## CsZnBi (space group P4/nmm)
r2SCAN meta-GGA results
volume: 36.0 Å³ per atom

## Sn3Sb6Te11Se (space group Cm)
r2SCAN+rVV10 results
volume: 32.2 Å³ per atom